DFT results

Calculations on Ba3SiO5 in I4/mcm with G0W0 from r2SCAN, before the exciton yield a calculated band gap by G0W0, before the exciton of 5.73 eV.
With r2SCAN+U, we obtain for Cr2SbO6 in P21 a largest atomic moment of 2.17 μB, a magnetisation of 0.63 T, a size of the spin polarisation at Fermi level of 100 % and a lead of parallel spins over the best other order of 4 meV per magnetic atom.
Calculations on SrFeGaO$_4$ in P2/m with r2SCAN+U+rVV10 yield a formation energy of -2.21 eV per atom.
With r²SCAN, we obtain for Mn$_3$Ni$_4$Sn in I4/mmm a volume of 13.1 Å³ per atom.
Calculations on ordered Hf$_{0.5}$Zr$_{0.5}$OS in R3m with HSE yield a calculated band gap of 1.79 eV.
Calculations on Zr$_2$Mo$_3$Al in P6$_3$/mmc with r²SCAN yield a formation energy of -0.27 eV per atom.
Calculations on NOI in C2/m with HSE yield a calculated band gap of 1.65 eV.
Calculations on K$_4$CrAgP$_2$ in Pmma with r2SCAN+rVV10 yield a magnetic moment of 0.00 μB per atom.
With r2SCAN+rVV10, we obtain for LiCuNbBr7 in P1 a density of 4.49 g/cm³, an energy above competing phases of 47 meV/atom and a cohesive energy of 3.27 eV/atom.
With r2SCAN+U+rVV10, we obtain for Cs$_2$PbCrCl$_6$ in P4/mnc a magnetic moment of 0.00 μB per atom.
Calculations on CuMnO$_3$ in R3c with r²SCAN yield a largest atomic moment of 2.75 μB, a magnetisation of 0.49 T and a size of the spin polarisation at Fermi level of 100 %.
Calculations on K2PdI4 in P4/mmm with r2SCAN+rVV10 yield a bulk modulus of 12 GPa, a shear modulus of 7 GPa and a Young's modulus of 17 GPa.
With r2SCAN+U, we obtain for RbFe$_2$F$_6$ in Imm2 a formation energy of -2.71 eV per atom.
With r2SCAN+U, we obtain for LiV$_4$O$_8$ in Pm a volume of 10.3 Å³ per atom.
Calculations on NaCrTiO$_4$ in P2/m with DFT-LDA yield a density of 3.98 g/cm³.
Calculations on Ce$_2$UO$_5$ in R$\bar{3}$m with r2SCAN+U yield a density of 8.25 g/cm³ and an energy above competing phases of 20 meV/atom.
Calculations on Fe4CrO8 in C2/m with r2SCAN+U yield a magnetic moment of 0.15 μB per atom.
Calculations on BaGeBr$_6$ in R$\bar{3}$ with rev-vdW-DF2 yield a volume of 29.6 Å³ per atom.
Calculations on spinel Ni2CoO4 in Fd-3m with r2SCAN+U yield a volume of 9.8 Å³ per atom.
Calculations on MgBe2MnTe4 in I-42m with r2SCAN+rVV10 yield a volume of 27.1 Å³ per atom.
Calculations on Rh$_2$TlGa in P6$_3$/mmc with r²SCAN yield a formation energy of -0.21 eV per atom.
Calculations on EuSbO4 in P21/c with the free ion's multiplets yield a free f ion's effective moment at 300 K of 3.1 μB.
Calculations on NiFeF$_5$ in C2 with r2SCAN+U yield a magnetic moment of 0.00 μB per atom.
With r²SCAN, we obtain for Li$_2$AgSn in F$\bar{4}$3m a formation energy of -0.37 eV per atom.